First-principles data

According to HSE06 on r2SCAN geometries, an O atom (bonded to 2 In and 1 Zn; to 2 In and 1 Ga without the defect; 2.59 Å from the defect) at an O vacancy holding one H (charge -1; as H on metal; the missing O was bonded to 2 In and 1 Ga; nearest metals Zn at 1.7 Å, In at 2.0 Å, In at 2.5 Å, Zn at 3.0 Å and Ga at 3.5 Å) in a-InGaZnO4 cooled at a rate of 270 × 10¹² K/s (remark: such values missed their lab check; a learned potential made the glass; it may ionize in a larger cell; metals trap two of the electrons, and in HSE06 such forms are almost never as stable as charge +1; the sign means little, as η is near 1) has a ¹⁷O quadrupolar coupling constant C_Q of 2.60 MHz.